First-principles data

| Crystal | Case | Theory | Remark | Result |
|---|---|---|---|---|
| As-site-doped AlAs (F-43m) with 3.4×10²⁰ Te atoms per cm³ (1.56% of that sublattice) | without spin-orbit coupling, periodic arrangement of neutral dopant atoms, undoped bulk r2SCAN cell dimensions | HSE06 on r2SCAN geometries | not checked against measurements | doped-to-undoped band velocity ratio at the Fermi surface, corrected for supercell band folding 1.01; spectral weight of the unfolded band at the Fermi surface 97 %; Te contribution to the band at the Fermi level 1.8 %; projected weight of the undoped band on the atom to be replaced, at the Fermi surface 0.6 % |
| wurtzite AlN with Ca on 16.7% of the cation sites and Si on 16.7% of the cation sites | (0001) film at -3% biaxial strain, one quasi-random Al32Ca8Si8N48 cell, lowest unconstrained path found for polarization reversal in 48 formula units | HSE06 on r2SCAN+rVV10 geometries | not checked against measurements | ferroelectric switching barrier 67.8 meV per formula unit |
| unpassivated (10-10) face of wurtzite ZnO | ordered monolayer of the phosphonic acid C11H25O3P (R-PO(OH)2 → RPO3H* + H*, R = undecyl, H* on a surface anion), molecules packed at 3.98 per nm², 2 to a cell | BEEF-vdW on rev-vdW-DF2 geometries | this kind of calculation missed its lab check; such changes were mostly too negative; a proton has passed between the heads, so the equation gives their average form | ΔΦ (vacuum level shift, no band bending) -0.14 eV |
| a-In-Zn-O (cation ratio In:Zn = 5:1) | O atom (bonded to 4 In; 3.99 Å from the defect) at interstitial H (charge -1; as H on metal; nearest metals In at 1.9 Å, In at 2.0 Å, In at 2.8 Å, Zn at 3.0 Å and In at 3.2 Å) | DFT (r2SCAN) | such values missed their lab check; a learned potential made the glass; usually not the lowest form at this charge; includes a lasting rearrangement of the glass; the sign means little, as η is near 1 | ¹⁷O quadrupole coupling C_Q (eQV_zz/h) -2.47 MHz; quadrupole asymmetry parameter η 0.95 |